Si-O bond breaking by H2O, with assistance from H3PO4, in the water-solvated Si(OH)3-OSiH3 cluster model of SiO2, extra explicit waters: 3, etchant: 1 M, mechanism: associative, path: alternative to the lowest found
functional: PBE0-D3(BJ)/SMD//B3LYP-D4
remark: this method missed its lab check
activation free energy at 25 °C (largest rise from the reactants or any earlier minimum): 79.6 kJ/mol